formula & case & method & remark & result \\
\hline
a-In–Ga–Zn–O with cation ratio In:Ga:Zn = 2:1:1 & Zn atom (bonded to 4 O; to 5 O without the defect; 3.05 Å from the defect) at an O vacancy (charge +2; the missing O was bonded to 1 In, 2 Ga and 1 Zn; nearest metals Ga at 2.1 Å, Ga at 2.3 Å, In at 2.7 Å, Ga at 3.0 Å and Zn at 3.0 Å) & r²SCAN & such values missed their lab check; a learned potential made the glass; includes a lasting rearrangement of the glass & ⁶⁷Zn quadrupole coupling C_Q (eQV_zz/h) 28.5 MHz; asymmetry parameter of the nuclear quadrupole interaction 0.42 \\
a-Ga-Zn-O (cation ratio Ga:Zn = 5:1) & Zn atom (bonded to 5 O; to 4 O without the defect; 2.55 Å from the defect) at interstitial H (charge +1; as a hydroxyl; nearest metals Ga at 2.4 Å, Zn at 2.5 Å, Zn at 2.5 Å, Ga at 2.6 Å and Ga at 2.8 Å) & r²SCAN & such values missed their lab check; a learned potential made the glass & ⁶⁷Zn quadrupole coupling C_Q (eQV_zz/h) -25.4 MHz; asymmetry parameter of the nuclear quadrupole interaction 0.20 \\
amorphous Ga-Zn oxide (Ga:Zn = 1:1) & Zn atom (bonded to 4 O; 2.42 Å from the defect) at an O vacancy holding one H (charge -1; as H on metal; the missing O was bonded to 2 Ga and 1 Zn; nearest metals Zn at 1.7 Å, Ga at 1.9 Å, Zn at 2.5 Å, Zn at 3.0 Å and Ga at 3.1 Å) & r²SCAN & such values missed their lab check; a learned potential made the glass; metals trap two of the electrons; includes a lasting rearrangement of the glass & ⁶⁷Zn quadrupole coupling C_Q (eQV_zz/h) -15.0 MHz; asymmetry parameter of the nuclear quadrupole interaction 0.85 \\
a-In–Ga–Zn–O with cation ratio In:Ga:Zn = 10:1:1 & Zn atom (bonded to 5 O at 1.90 to 2.23 Å), defect-free, melt-quenched sample 5 & HSE06 on r²SCAN geometries & such values missed their lab check; a learned potential made the glass & ⁶⁷Zn quadrupole coupling C_Q (eQV_zz/h) -19.6 MHz \\
a-In–Ga–Zn–O with cation ratio In:Ga:Zn = 4:1:1 & Zn atom (bonded to 5 O at 2.00 to 2.20 Å), defect-free, melt-quenched sample 6 & r²SCAN & such values missed their lab check; a learned potential made the glass & ⁶⁷Zn quadrupole coupling C_Q (eQV_zz/h) -12.0 MHz; asymmetry parameter of the nuclear quadrupole interaction 0.65 \\
a-In-Zn-O (cation ratio In:Zn = 1:3) & Zn atom (bonded to 4 O; 3.99 Å from the defect) (the lower in coupling of 2 such) at an O vacancy with one H 3.9 Å away (charge -1; as H on metal; the missing O was bonded to 1 In and 3 Zn; the metals nearest to the vacant site are Zn at 1.5 Å, Zn at 1.7 Å, Zn at 1.8 Å, Zn at 2.6 Å and Zn at 2.9 Å) & LAK on r²SCAN geometries & such values missed their lab check; a learned potential made the glass; metals trap two of the electrons, and in HSE06 such forms are almost never as stable as charge +1 & ⁶⁷Zn quadrupole coupling C_Q (eQV_zz/h) -20.8 MHz \\
amorphous In-Zn oxide (In:Zn = 1:5) & Zn atom (bonded to 4 O; 3.83 Å from the defect) at interstitial H (charge +1; as a hydroxyl; nearest metals Zn at 2.3 Å, Zn at 2.4 Å, Zn at 2.5 Å, Zn at 2.6 Å and Zn at 3.1 Å) & r²SCAN & such values missed their lab check; a learned potential made the glass & ⁶⁷Zn quadrupole coupling C_Q (eQV_zz/h) 24.3 MHz; asymmetry parameter of the nuclear quadrupole interaction 0.12 \\
a-In–Ga–Zn–O with cation ratio In:Ga:Zn = 1:1:4 & Zn atom (bonded to 4 O; 3.44 Å from the defect) at an O vacancy (charge +2; the missing O was bonded to 4 Zn; nearest metals Zn at 1.9 Å, Zn at 2.0 Å, Zn at 2.2 Å, Zn at 2.5 Å and Zn at 3.4 Å) & HSE06 on r²SCAN geometries & such values missed their lab check; a learned potential made the glass; includes a lasting rearrangement of the glass & ⁶⁷Zn quadrupole coupling C_Q (eQV_zz/h) 23.2 MHz \\